DFT results

Within r2SCAN+rVV10, Br₅Nd₂ in #11 is found to have an electron density of states mass of 2.2 m_e, an effective density of conduction states at 300 K of 8.2e+19 per cm³, a distance to the next conduction band of its spin of 0.00 eV, a hole mass of 9.1 m_e, a hole density of states mass of 8.7 m_e and an effective density of valence states at 300 K of 6.5e+20 per cm³.

Within r2SCAN+U, Sr2CuO2(CO3) in I-42m is found to have a magnetic moment of 0.00 μB per atom.

Ag₂GaMg₄ in #166 was studied in r2SCAN meta-GGA, where its permittivity at 633 nm (ε1) equals -28 and its permittivity at 633 nm (ε2) equals 23.

Ag₄Al₂Zn₃ in #2 was studied in r2SCAN meta-GGA, where its unscreened plasma energy of free electrons equals 7.00 eV, its least unscreened plasma energy over polarisations equals 6.42 eV, its lowest plasmon equals 11.43 eV, its plasmonic quality −ε1/ε2 at 633 nm equals 0.41, its sunlight absorbed by an opaque piece equals 28 % and its daylight through a 10 nm film equals 15 %.